Calculated properties

otherwise clean GaN(10-10) surface, reaction NH3(g) + CH3* → NH2* + CH4(g) (exchange with a surface group; the molecule's H atom bonds to the surface group's C atom, and the rest of the molecule stays on the surface) at a surface Sc atom next to N, next to an H-covered N atom, in-plane cell area 1.32 nm²
functional: r2SCAN+rVV10
Bader charge on the reacting Sc atom in the transition state: 1.95 e
Bader charge on the reacting C atom in the transition state: -0.48 e
Bader charge on the reacting N atom in the transition state: -1.25 e
Bader charge on the reacting H atom in the transition state: 0.38 e